First-principles data

Crystal	Case	Functional	Remark	Shift in the vacuum electrostatic potential step, Δ(V_above − V_below) [mV]	Switchable 2D polarization (half the absolute change in out-of-plane dipole moment per unit area) [pC/m]
a bilayer of WSSe (Se-W-S from the bottom) on WSSe (S-W-Se from the bottom) sliding from AbA BcB to AbA CaC stacking	at +4% biaxial strain, sites lettered from the bottom, anions in capitals	HSE06-D3(BJ) on r2SCAN+rVV10 geometries	not checked against measurements	92.0	0.407
ZrSSe on HfSe2 with the S plane at the interface (S-Zr-Se upward), sliding from AbC AbC to AbC BcA stacking	sites lettered from the bottom, anions in capitals, strained to a common lattice	HSE06-D3(BJ) on r2SCAN+rVV10 geometries	not checked against measurements	-39.7	0.176